formula, case, theory, remark, result
rutile titanium dioxide, "Os-on-Ti substitution (OsTi), total magnetic moment 2 μB for q = 0 and 1 μB for q = -1", DFT-HSE06, depends on the cell's size; such values missed their lab check, "Franck–Condon relaxation energy in charge state 0 after a vertical transition from charge state -1 0.68 eV; Huang–Rhys factor in charge state 0, starting from the geometry of charge state -1 20; ħΩ (charge 0, 0/-1 configuration coordinate) 24 meV; Franck–Condon relaxation energy in charge state -1 after a vertical transition from charge state 0 0.61 eV; Huang–Rhys factor in charge state -1, starting from the geometry of charge state 0 18; ħΩ (charge -1, 0/-1 configuration coordinate) 23 meV"
gallium nitride, "defect pair of a Fe-on-Ga substitution and a Zn-on-Ga substitution (FeGa–ZnGa), μ_tot(q = 0) = 4 μB, μ_tot(q = -1) = 5 μB, q = 0 in a metastable atomic configuration", DFT-r2SCAN, such values missed their lab check, "Franck–Condon relaxation energy in charge state 0 after a vertical transition from charge state -1 0.32 eV; Huang–Rhys factor in charge state 0, starting from the geometry of charge state -1 6.1; ħΩ (charge 0, 0/-1 configuration coordinate) 40 meV; Franck–Condon relaxation energy in charge state -1 after a vertical transition from charge state 0 0.43 eV; Huang–Rhys factor in charge state -1, starting from the geometry of charge state 0 7.5; ħΩ (charge -1, 0/-1 configuration coordinate) 48 meV"
4H-silicon carbide, "defect pair of an As-on-Si substitution and a Cl-on-C substitution (AsSi–ClC), on a hexagonal Si lattice site and a quasi-cubic C lattice site, total spin moment 1 μB in the +3 charge state and 0 μB in the +2 charge state", DFT-HSE06, the pair isn't bound at some charges; such values missed their lab check, "Franck–Condon relaxation energy in charge state +3 after a vertical transition from charge state +2 0.53 eV; Huang–Rhys factor in charge state +3, starting from the geometry of charge state +2 18; ħΩ (charge +3, +3/+2 configuration coordinate) 26 meV; Franck–Condon relaxation energy in charge state +2 after a vertical transition from charge state +3 0.51 eV; Huang–Rhys factor in charge state +2, starting from the geometry of charge state +3 13; ħΩ (charge +2, +3/+2 configuration coordinate) 35 meV"
monoclinic gallium(III) oxide, "defect pair of a S-on-O substitution and an O vacancy defect (SO–VO), 3-fold Ga-coordinated O site (mean distance 1.91 Å) and 4-fold Ga-coordinated O site (mean distance 2.01 Å), total magnetic moment 0 μB for q = +2 and 1 μB for q = +1, metastable configuration for q = +1", DFT-HSE06, one charge is never the lowest (negative U); such values missed their lab check, "Franck–Condon relaxation energy in charge state +2 after a vertical transition from charge state +1 1.01 eV; Huang–Rhys factor in charge state +2, starting from the geometry of charge state +1 29; ħΩ (charge +2, +2/+1 configuration coordinate) 29 meV; ħΩ (charge +1, +2/+1 configuration coordinate) 21 meV"